DFT results

r2SCAN+rVV10 run on ScC2O4Br3 in C2/m, no. 12 finished: min. optical phonon freq. (Γ point) = 35 cm^-1, highest phonon frequency at Γ with the non-analytical term correction = 2452 cm^-1
r2SCAN+rVV10 run on Ti3S2Br6 in P-3m1, no. 164 finished: min. optical phonon freq. (Γ point) = 59 cm^-1, highest Γ-point phonon frequency without LO–TO splitting = 370 cm^-1
r2SCAN+rVV10 run on Tl2SiF6 in Fm-3m, no. 225 finished: min. optical phonon freq. (Γ point) = 51 cm^-1, highest phonon frequency at Γ with the non-analytical term correction = 767 cm^-1
r2SCAN+rVV10 run on SrLu2PtO5 in P4/mbm, no. 127 finished: min. optical phonon freq. (Γ point) = -19 cm^-1, highest Γ-point phonon frequency without LO–TO splitting = 789 cm^-1